{"compound": "HgNiMn2O6", "space_group": "R-3", "method": "r²SCAN+U", "modulus of rigidity [GPa]": 43, "Young's modulus [GPa]": 119}
{"compound": "(10-10)-oriented Dy6Ga3Sn7 surface", "space_group": "P-6", "method": "r2SCAN", "γ_surf [J m⁻²]": 0.82}
{"compound": "(401)-oriented ordered Hf2.5Zr0.5N2 surface", "space_group": "C2/m", "method": "r2SCAN", "work function [eV]": 3.56}
{"compound": "ThAsH", "space_group": "P63/mmc", "method": "HSE06", "calculated band gap [eV]": 1.15}
{"compound": "AgCuCo2O4", "space_group": "R-3m", "method": "r²SCAN+U", "E_f [eV/atom]": -1.00}
{"compound": "In2GaO4", "space_group": "Fd-3m", "method": "r²SCAN, for the best-conducting or the mean polarisation", "lowest plasmon excitation energy (polarization-averaged or polarized along the best-conducting direction) [eV]": 1.97}
{"compound": "BaTiTa3Nb4O14", "space_group": "Pmc21", "method": "r2SCAN", "maximum local magnetic moment [μB]": 0.27, "J_s [T]": 0.00, "magnetic energy difference ΔE = E_other − E_FM (lowest-energy other order) [meV per magnetic atom]": -8}
{"compound": "AgPb2Mg2V3O12", "space_group": "I41/acd", "system": "temperature: 300", "method": "r²SCAN+U", "Γ_4ph/Γ_total of heat-carrying phonons at 300 K (r2SCAN+U, BTE) [%]": 15.8, "MFP above which phonons contribute half of κ_L at 300 K from the Boltzmann transport equation with r²SCAN+U [nm]": 2.8}
{"compound": "Na2CaNb4O8", "space_group": "P-62m", "system": "gap: G0W0", "method": "the Bethe-Salpeter equation (on r²SCAN's bands, from G0W0's gap), with any spin-orbit correction", "excitation energy of the lowest optically active exciton, including any spin-orbit correction [eV]": 2.23}
{"compound": "(010)-oriented vanadium dioxyfluoride surface", "space_group": "Cc", "method": "r2SCAN", "valence band maximum below the vacuum level [eV]": 9.35}
{"compound": "Hf8Ti3Ta5Al12", "space_group": "P6mm", "method": "r²SCAN, at 300 K with vibrations", "V(300 K) from r2SCAN with phonon contributions [Å^3/atom]": 17.78}
{"compound": "Hf5Zr3Ti", "space_group": "P-62m", "method": "r2SCAN", "E_f [eV/atom]": 0.07}
{"compound": "SrCuP3", "space_group": "P212121", "system": "temperature: 600, bands: hse06, carriers: holes, doping: 19", "method": "r²SCAN's bands fitted to HSE06's (with spin-orbit coupling)", "HSE06+SOC band gap of the bands used [eV]": 1.34}
{"compound": "Pt4TeSe4", "space_group": "P-3m1", "method": "vdW-DF3-opt2", "crystallographic density D_x [g/cm^3]": 11.15, "ΔE vs. competing phases [meV atom⁻¹]": 99, "electronic DOS g(E_F) [per eV per atom]": 0.51}
{"compound": "Ta3Ge", "space_group": "Cmcm", "method": "Meep, on r²SCAN", "dense-line contrast of the mask [%]": 94.2, "mask's best-focus shift between two pitches [nm]": 6.9}
{"compound": "MnFeNi2B4", "space_group": "Imm2", "method": "r2SCAN", "crystallographic density D_x [g/cm^3]": 6.98, "ΔE vs. competing phases [meV atom⁻¹]": 9, "cohesive energy [eV/atom]": 5.56, "electronic DOS g(E_F) [per eV per atom]": 0.33}
{"compound": "OsMo2Te4", "space_group": "P-1", "system": "temperature: 300, grain: 20", "method": "r²SCAN+rVV10", "κ_L along c at 300 K (r2SCAN-BTE) [W m⁻¹ K⁻¹]": 7.69}
{"compound": "CaIr4Sn2Sb10", "space_group": "P1", "system": "temperature: 300", "method": "r²SCAN+rVV10", "r2SCAN-BTE phonon thermal conductivity at 300 K, maximised over all directions [W m⁻¹ K⁻¹]": 1.45, "isotopically pure average lattice thermal conductivity at 300 K (r2SCAN, BTE) [W m⁻¹ K⁻¹]": 1.30, "four-phonon scattering fraction for heat-carrying modes at 300 K from the Boltzmann transport equation with r2SCAN [%]": 30.0, "cutoff MFP giving half of the total lattice thermal conductivity at 300 K by the BTE with the r2SCAN meta-GGA [nm]": 22.6, "r2SCAN phonon thermal conductivity in the a direction at 300 K from Boltzmann transport theory [W m⁻¹ K⁻¹]": 1.32, "phonon thermal conductivity along b at 300 K from r²SCAN Boltzmann transport calculations [W m⁻¹ K⁻¹]": 1.23}
{"compound": "Ag2Pd3O9", "space_group": "Immm", "method": "r2SCAN", "remark": "the magnetic order is undecided", "net spin moment [Bohr magnetons per atom]": 0.02}
{"compound": "Y7Cu2P3S5", "space_group": "P3m1", "system": "(10-15) surface", "method": "r2SCAN", "γ_surf [J m⁻²]": 0.73}
{"compound": "LiNbTcBi", "space_group": "F-43m", "method": "HSE06", "E_f [eV/atom]": -0.14}
{"compound": "InSBr", "space_group": "Pmmn", "method": "HSE06", "calculated band gap [eV]": 2.78}
{"compound": "AgP3", "space_group": "I-42d", "method": "r2SCAN", "net spin moment [Bohr magnetons per atom]": 0.00}
{"compound": "Ag2ZnGeSe4", "space_group": "I-4", "method": "r2SCAN", "cell volume per atom [Å^3/atom]": 24.8}